Simulation summary

Task: estimate the TASK result for an extra hydrogen atom in an interstitial position near the boundary between HfO₂/SiO₂ and the (001) face of Si₀.₅Ge₀.₅ strained to match silicon (0.3 Å into the Si0.5Ge0.5 from interface 1, the upper (001) face of Si0.5Ge0.5 against SiO2, bonded to 1 Ge + 1 Si at charge +1, bonded to 1 Si at charge -1) (remark: one site in one model; a metastable level in HSE06; a lower state of another sort isn't counted; the same calculation in HSE06 missed its lab check).
Answer: trap energy ET − EV for the +1/0 transition, with respect to the Si₀.₅Ge₀.₅ valence band 0.21 eV and trap energy ET − EV for the 0/-1 transition, with respect to the Si₀.₅Ge₀.₅ valence band 0.37 eV

Q: What does HSE06 (partly with r²SCAN force constants) + T-matrix and Boltzmann transport give for a tungsten substitutional on boron in zinc-blende BP (space group F4̄3m) (charge state +1, 2 unpaired electrons, free-carrier scattering neglected, defect concentration 1 × 10²⁰ cm⁻³) (remark: the same calculation in r2SCAN missed its lab check on dopants that give free carriers; leaves out scattering by the defect's spin or reorientation; from a small supercell, whose images affect the defect strongly)?
A: The mean phonon-defect scattering rate at 1.5 THz (mass perturbation only) is 1.5 ns⁻¹, the mean phonon-defect scattering rate at 2 THz (mass perturbation only) is 6.4 ns⁻¹, the mean phonon-defect scattering rate at 3 THz (mass perturbation only) is 140 ns⁻¹, the mean phonon-defect scattering rate at 4 THz (mass perturbation only) is 690 ns⁻¹, the mean phonon-defect scattering rate at 6 THz (mass perturbation only) is 79 ns⁻¹ and the mean phonon-defect scattering rate at 8 THz (mass perturbation only) is 70 ns⁻¹.

Q: What does PBE0-D3(BJ) on r²SCAN+rVV10 geometries give for the reaction Si-Si + HF → Si-F + H-Si of one molecule with one Si-Si bond in amorphous Si₄₄O₆₆ (SiOₓ, x = 1.5) (single site chosen for a low-energy TS: bond length 2.33 Å, Si under attack bound to 2 O and 2 Si, departing Si bound to 2 O and 2 Si with angles of 101°, 111° and 122° to that bond) (remark: not checked against measurements; the glass is a bond-switching model)?
A: The pre-reactive complex energy relative to the separated reactants (free molecule and empty glass) is -0.34 eV.

Q: What does r²SCAN give for an O atom (bonded to 1 In, 1 Ga and 2 Zn; 3.01 Å from the defect) at an O vacancy (charge 0; the missing O was bonded to 1 In and 2 Ga; nearest metals Ga at 1.6 Å, Ga at 1.8 Å, In at 2.3 Å, Zn at 2.9 Å and Zn at 3.0 Å) in InGaZnO₄ in the amorphous phase (remark: such values missed their lab check; a learned potential made the glass)?
A: The electric quadrupole coupling constant C_Q of the O-17 nucleus is -1.41 MHz and the EFG asymmetry parameter η is 0.64.

Task: estimate the PBE0-D3(BJ)//ωB97X-D3(BJ) result for the gas-phase dissociative ionization e⁻ + Zn(OH)(iPr-amd) → Zn(iPr-amd) + OH⁺ + 2 e⁻ (iPr-amd: N,N'-diisopropylacetamidinato) (remark: not checked against measurements).
Answer: Eth (thermochemical, 0 K) 17.10 eV

Q: What does ωB97M-V//r²SCAN+rVV10 give for the reaction [C6H4N3]* + HfCp(NMe2)3 → NMe2* + [C6H4N3]Hf(C5H5)(NMe2)2 (HfCp(NMe2)3 = (cyclopentadienyl)tris(dimethylamido)hafnium) at a full inhibitor layer of benzotriazole (bound by benzotriazole + NH2* → C6H4N3* + NH3; 3.4 per nm²), less one molecule per cell, on amorphous Si₃N₄, surface groups: 4.3 NH₂/nm² + 4.3 NH/nm² (1.16 nm² supercell) (remark: not checked against measurements; its edge-sharing tetrahedra may be unusually reactive; one patch of a glass that a learned potential made; the slab has a lower form)?
A: The apparent activation energy relative to the separated reactants is 1.05 eV, the activation energy from the adsorbed state is 2.26 eV, the reaction energy before product desorption, relative to the separated reactants is -2.06 eV and the reaction energy between isolated reactants and isolated products is -0.81 eV.

Q: What does transition-state theory on rev-vdW-DF2//r²SCAN+rVV10 give for the reaction O-H* + Ru(cymene)(chd) → O-Ru(cymene)(chd·H)* (Ru(cymene)(chd) = (1,3-cyclohexadiene)(p-cymene)ruthenium) at a full inhibitor layer of acetic acid (bound by AcOH + OH* → C2H3O2* + H2O; 3.4 per nm²), less one molecule per cell, on a-SiO₂ with a surface OH coverage of 4.1 per nm² (surface cell area 1.45 nm², p = 10 Pa) (remark: not checked against measurements; an unconfirmed saddle; one patch of a glass that a learned potential made; the product can fall back, so it assumes a further step that takes 1 s; the slab has a lower form; with estimated vibrations)?
A: The log10 of the site-normalised net rate (s⁻¹) at 150 °C, parallel reactions not considered is -16.4, the log10 of the site-normalised net rate (s⁻¹) at 250 °C, parallel reactions not considered is -16.4 and the log10 of the site-normalised net rate (s⁻¹) at 350 °C, parallel reactions not considered is -16.4.

Q: What does HSE06 (relaxed in HSE06) give for F on O's site in amorphous Ga-Zn oxide (Ga:Zn = 2:1) (at an O site originally bonded to Ga at 1.85 Å, Ga at 1.92 Å, Zn at 2.20 Å, Zn at 2.24 Å, Fermi level at the conduction band minimum, against ½F2 and ½O2) (remark: a learned potential made the glass; not checked against measurements; one site in one model; may include the glass's own relaxation)?
A: The energy required to form the defect in charge state +1 is -0.11 eV.